Simulation summary

[DFT (r2SCAN)] hafnia (Pca2_1, no. 29), pair made of a Sr substitutional on Hf and a Ta substitutional on Hf (remark: some electrons of Sr_Hf–Ta_Hf(-4) may be the host's own): metastable charge-state transition level (4-/3-) referenced to the VBM = 4.51 eV